Computed values

a free-standing (110) film of 6 cation layers cut from rutile (P42/mnm) SnO2, 2×1 cell, bare, doped with 1 Ge for Sn per 43 Å² cell, dopants in the second cation layer by PBEsol on r²SCAN+rVV10 geometries (remark: the same calculation in r2SCAN+rVV10 missed its lab check) → segregation energy of Ge from the film's middle, negative if favorable -0.064 eV per Ge